DFT results

* Mo(110) with adsorbed cyclo-C(CH2)CHCHCHCHCH: RPBE//rev-vdW-DF2 (remark: the same calculation in rev-vdW-DF2 missed its lab check) formation energy relative to CH4(g) and H2(g) 6.93 eV
* N-precovered Rh(111) (4.0 N per nm²) with adsorbed CH, 1.01 nm² cell: rev-vdW-DF2 (remark: this method missed its lab check on clean surfaces) formation energy relative to CH4(g) and H2(g) 0.89 eV, change in adsorption energy relative to the clean surface (positive = weaker binding) 0.30 eV
* NH2N on N/Ti-terminated TiN(100): r2SCAN+rVV10//rev-vdW-DF2 (remark: the same calculation in rev-vdW-DF2 missed its lab check) formation energy relative to NH3(g) and H2(g) 1.88 eV
* Hf(NH)Br on Hf/N-terminated HfN(100): RPBE//rev-vdW-DF2 (remark: the same calculation in rev-vdW-DF2 missed its lab check; the program warned about an electronic state) energy of formation from Hf(s), HBr(g), NH3(g) and H2(g) -2.52 eV
* Mo(HI)(NH) adsorbate on the mixed molybdenum/nitrogen termination of beta-Mo2N(001): rev-vdW-DF2 (remark: this method missed its lab check) energy of formation from Mo(s), HI(g), NH3(g) and H2(g) 0.11 eV
* CH3C(C)C(CH2)CH2* on Ru(10-15): optB88-vdW//rev-vdW-DF2 (remark: the same calculation in rev-vdW-DF2 missed its lab check) formation energy relative to CH4(g) and H2(g) 3.69 eV
* CH3C(C)CH2 on the Si-terminated (110) surface of Mo5Si3: rev-vdW-DF2 (remark: this method missed its lab check) formation energy relative to CH4(g) and H2(g) 3.34 eV
* Ni(cyclo[C(CHCH3)CHCHCHCH]) adsorbed on Ni-terminated δ-Ni2Si(100) (axes b < a < c): RPBE//rev-vdW-DF2 (remark: the same calculation in rev-vdW-DF2 missed its lab check) formation energy referenced to solid Ni and gas-phase CH4 and H2 7.35 eV